DFT results

With LDA+U, we obtain for ordered Mg$_{0.6}$Zn$_{0.4}$S$_{0.4}$Se$_{0.2}$Te$_{0.4}$ [Cm] (remark: doubtful: it includes the strain energy of another functional's geometry) an energy of mixing from Zn5S2SeTe2 and Mg5S2SeTe2 in the Cm structure of 40.69 meV/atom.